Calculated properties

Crystal; Space group; System; Functional; Mean distance to the closest neighbouring atom [Å]; Film thickness (nucleus to nucleus) [Å]; Shortest nearest-neighbor distance [Å]
α-PbO2-type stannic oxide (0 1 0) surface; Pbcn, no. 60; 8.7 Å slab; PBE; 2.023; 7.605; 1.997